Calculated properties

crystal  symmetry  system  functional  result
monoclinic AgScF4  P21/c  -  r2SCAN meta-GGA  one-dimensional rms displacement of Ag atoms at 298 K 0.240 Å; one-dimensional rms displacement of Sc atoms at 298 K 0.103 Å; one-dimensional rms displacement of F atoms at 298 K 0.151 Å
tetragonal Tm2Ge2O7  -  -  r2SCAN meta-GGA  average Tm vibrational frequency ωav 141 1/cm; average Ge vibrational frequency ωav 305 1/cm; average O vibrational frequency ωav 465 1/cm
orthorhombic Sr3SnSe4  Pmm2  holes in the valence band  HSE06+SOC  S (300 K, doping 1e+18 cm⁻³) 401 μV/K; S (300 K, doping 1e+19 cm⁻³) 206 μV/K; S (300 K, doping 1e+20 cm⁻³) 65 μV/K
Cu2Ge(PO4)2(OH)2·4H2O  P21/c  -  r2SCAN meta-GGA  one-dimensional rms displacement of Cu atoms at 0 K 0.044 Å; one-dimensional rms displacement of Ge atoms at 0 K 0.036 Å; one-dimensional rms displacement of H atoms at 0 K 0.148 Å; one-dimensional rms displacement of P atoms at 0 K 0.041 Å; one-dimensional rms displacement of O atoms at 0 K 0.064 Å